DFT results

VHf<sub>8</sub> (I4/mmm) by SG4 → mean density of states in a window of roughly ±0.2 eV centred on E<sub>F</sub> 1.499 states/eV per atom
AcCuTeO6 (P312) by SevenNet-l3i5 (machine-learned potential) → lowest zone-center optical phonon frequency (negative if imaginary) 96.50 cm-1
Ag<sub>2</sub>MgSiOSe<sub>3</sub> (Cm) by HSE06 → mass per unit volume 4.938 g/cm3, mean nearest-neighbor separation 2.150 Å, unit cell dimension a 7.544 Å, b-axis lattice constant 7.820 Å, unit cell dimension c 6.975 Å, cell angle beta (conventional cell) 121.6 degrees
SnPb<sub>6</sub>SSe<sub>6</sub> (R3m) by PBEsol → V/N 28 Å³/atom
NbRbCs<sub>2</sub>OF<sub>5</sub> (I4mm) by r²SCAN → computed band-gap energy 0.0 eV
Fe5Ni3 (Cmmm) by r²SCAN → mean density of states in a window of roughly ±0.2 eV centred on E<sub>F</sub> 0.620 states/eV per atom, electron spin polarization in an energy window around E<sub>F</sub> -59.05 %, largest on-site spin moment 2.912 Bohr magnetons
Ge2SnSSe2 (C2), C2 order with 50% unlike pairs by HSE06 (remark: doubtful: it includes the strain energy of another functional's geometry) → E − E(Imm2 ordering) -2.848 meV/atom
TeSe (P6<sub>3</sub>mc) by HSE06 (remark: doubtful: it includes the strain energy of another functional's geometry) → E<sub>f</sub> 0.4 eV per atom
ScPd4ZnGa2 (I-4m2) by PET-MAD-S 1.6 (machine-learned potential) → E<sub>f</sub> -0.7 eV per atom
Mg<sub>2</sub>CdHf (P4/mmm) by PET-MAD-S 1.6 (machine-learned potential) → arithmetic mean of the Voigt and Reuss shear moduli 26.65 GPa, Hill-averaged Young's modulus 70.55 GPa, C11 80.78 GPa, C12 72.57 GPa, C13 50.46 GPa, C33 92.09 GPa
spinel Fe<sub>2</sub>CoO<sub>4</sub> (Fd-3m) by r²SCAN → computed band-gap energy 0.4 eV
Al<sub>3</sub>Co<sub>2</sub>W<sub>3</sub> (P-62m), biaxial ε<sub>∥</sub> = +1.2%, (11-20) plane by HISS → computed band-gap energy 0.0 eV